DFT results

Q: What does RPBE//r2SCAN+rVV10 give for the reaction MoCl5 → MoCl4* + Cl* on clean (100)-oriented TiC surface (supercell area of 1.21 nm²) (remark: not checked against measurements)?
A: The energy of the adsorbed products relative to the separated reactants is -2.23 eV.